Simulation summary

| Formula | Symmetry | System | Functional | Result |
|---|---|---|---|---|
| NbS3-I | P-1 | +0.8% biaxial strain in the (001) plane | HSE06+D3 | longest S–neighbour distance in the first coordination sphere 2.663 angstrom; out-of-plane strain normal to (001) -0.483 % |
| ordered WSe1.25S0.75 | Cm | +1.5% uniaxial strain along [010] | r2SCAN+D3(BJ) | longest S–neighbour distance in the first coordination sphere 2.418 angstrom; mean transverse strain ε_trans -0.282 % |